YSc2Al (P4/mmm, tetragonal), neutral antisite Al on the Y sublattice (Al_Y), 32-atom cell, from the pure elements by r²SCAN+rVV10 → E_f -0.16 eV
Ba8Sr6Ir (R-3), neutral Sr vacancy, 30-atom cell, from the pure elements by hybrid DFT (HSE06) (remark: doubtful: it includes the strain energy of another functional's geometry) → E_f 0.91 eV
In3Al2NP4 (Cm, monoclinic), neutral In vacancy (V_In) (next to 4 P), 30-atom cell, from the pure elements by DFT (PBEsol) → E_f 3.67 eV
YAlSi (P31m, trigonal), neutral Si vacancy (V_Si) (next to 3 Al and 6 Y), 27-atom cell, from the pure elements by r²SCAN-L (remark: doubtful: it includes the strain energy of another functional's geometry) → E_f 1.98 eV
Ti3Ir (Fm-3m, cubic), neutral B interstitial (B_i), 32-atom cell, Ir-rich by hybrid DFT (HSE06) (remark: doubtful: it includes the strain energy of another functional's geometry) → E_f -0.25 eV
Sc2Ir5B2Si (P4/mbm, tetragonal), neutral Sc vacancy (V_Sc), 40-atom cell, from the pure elements by hybrid DFT (HSE06) (remark: doubtful: it includes the strain energy of another functional's geometry) → E_f 4.32 eV
Cd3ZnS4 (P3m1, trigonal), neutral Cd vacancy (V_Cd) (site 1 of 6), 48-atom cell, from the pure elements by OFR2 (remark: doubtful: it includes the strain energy of another functional's geometry) → E_f 4.11 eV
Ca2Rh3As (R-3m, rhombohedral), neutral As vacancy (V_As), 24-atom cell, from the pure elements by optB88-vdW (remark: doubtful: it includes the strain energy of another functional's geometry) → E_f 3.32 eV
La2Pd3Zn4Al (P-4m2, tetragonal), neutral He interstitial (He_i), 30-atom cell, from the pure elements by PET-MAD-S 1.6 (machine-learned potential) → E_f 2.12 eV
La3Ni8Sn (Cm), neutral Ni vacancy (site 4 of 4), 36-atom cell, from the pure elements by DFT (r2SCAN) → E_f 0.98 eV
CoPtGe2 (P21/m, monoclinic), neutral Ge vacancy (V_Ge) (6-fold site), 32-atom cell, from the pure elements by PET-OMat-S (machine-learned potential) → E_f 2.44 eV
Zr4InSiC2 (P-6m2, hexagonal), neutral antisite Si on the In sublattice (Si_In), 32-atom cell, from the pure elements by DFT (r2SCAN) → E_f 0.34 eV
TaWN (P3m1, trigonal), neutral N vacancy (V_N), 27-atom cell, from the pure elements by PET-MAD-S 1.6 (machine-learned potential) → E_f 1.33 eV
SnGeTe3 (P-31m), neutral Te-on-Sn antisite, 30-atom cell, from the pure elements by DFT (LDA) → E_f 0.81 eV
Sc5Sb4Bi (Immm), neutral Sc vacancy (site 2 of 3), 30-atom cell, from the pure elements by DFT (r2SCAN) → E_f 4.07 eV
Ca4PtBiO (I4mm, tetragonal), neutral O vacancy (V_O), 35-atom cell, from the pure elements by MACE-MPA-0 (machine-learned potential) → E_f 5.79 eV